r2SCAN gives the PtCuBe$_2$(100) surface [P2$_1$] an E$_{surf}$ of 1.60 J m-2.
r2SCAN+rVV10 gives Sr$_4$Mg$_2$RuO$_4$ [I4/mmm] a modulus of elasticity in shear of 55 GPa and a modulus of elasticity of 138 GPa.
r2SCAN gives Ca$_4$TiSn$_3$O$_{12}$ [P$\bar{1}$] a formation energy from the elements of -2.73 eV per atom.
r2SCAN+rVV10 predicts that Bi2O3(SeO4) [P21/c] has a bulk modulus B of 53 GPa.
HSE06 predicts that Na$_3$Ag$_3$As$_2$ [R$\bar{3}$m] has a volume per atom of 23.8 Å3/atom.
r2SCAN predicts that Hf2Si3As [Cmcm] has a computed VBM–CBM gap of 0.00 eV.
r2SCAN+rVV10 gives Al$_2$SbAs [R3m] a bulk modulus B of 65 GPa.
HSEsol gives Sn14Te13S [R3] a net magnetic moment μ of 0.00 Bohr magnetons per atom.
r2SCAN+rVV10 predicts that Bi$_2$Mg$_8$Te$_5$ [I$\bar{4}$m2] has a ρ of 4.27 g/cm³, a formation energy with respect to competing phases of 11 meV/atom and a cohesive energy of 2.91 eV per atom.
r2SCAN+U gives RbSr$_7$Cu$_4$(AsO$_4$)$_7$(SO$_4$) [Pm] a volume per atom of 15.6 Å3/atom.
r2SCAN predicts that KBe$_4$P$_3$ [R$\bar{3}$m] has a volume per atom of 15.7 Å3/atom.
r2SCAN gives Nb$_6$O [Pmma] a volume per atom of 16.2 Å3/atom.
r2SCAN gives the YPd$_4$Cu$_6$Au$_2$(30$\bar{1}$) surface [Cm] an E$_{surf}$ of 1.50 J m-2.
r2SCAN predicts that GaAl(BO$_3$)$_2$ [Cc] has a bulk modulus B of 67 GPa.
r2SCAN gives SnV4O12 [C2] a self-trapped electron level depth of 1.19 eV, an energy gain on self-trapping of an excess electron of 0.46 eV and a depth of the self-trapped electron level on V of 1.19 eV.
r2SCAN gives MgVRuIr [Pmma] a net magnetic moment μ of 0.00 Bohr magnetons per atom.